compound & system & functional & remark & result \\
\hline
amorphous Al2O3 film surface with an areal OH density of 7.2/nm² & reaction O-[C2H5]* + MoCl5 → O-MoCl4* + [C2H5]Cl at a full inhibitor layer of iodoethane (bound by EtI + H* → C2H5* + HI; 4.5 per nm²), less one molecule per cell,, in-plane cell area 1.11 nm², pressure of the gas 10 Pa & transition-state theory on optB88-vdW//r²SCAN+rVV10 & not checked against measurements; one patch of a glass that a learned potential made; the slab has a lower form; with estimated vibrations & base-10 logarithm of the unimolecular rate constant from the adsorbed state in s⁻¹ at 400 °C 3.8 \\
amorphous HfO2 film surface with an areal OH density of 6.7/nm² & reaction O-H* + HfCp(NMe2)3 → O-Hf(C5H5)(NMe2)2* + HNMe2 (HfCp(NMe2)3 = (cyclopentadienyl)tris(dimethylamido)hafnium) at a full inhibitor layer of butyl(dimethylamino)dimethylsilane (bound by SiMe2(nBu)(NMe2) + H* → SiC6H15* + C2H7N; 2.5 per nm²), in-plane cell area 1.19 nm², pressure of the gas 10 Pa & transition-state theory on rev-vdW-DF2//r²SCAN+rVV10 & not checked against measurements; from a constrained structure, not a true saddle; one patch of a glass that a learned potential made; with estimated vibrations & base-10 logarithm of the unimolecular rate constant from the adsorbed state in s⁻¹ at 250 °C -54.3 \\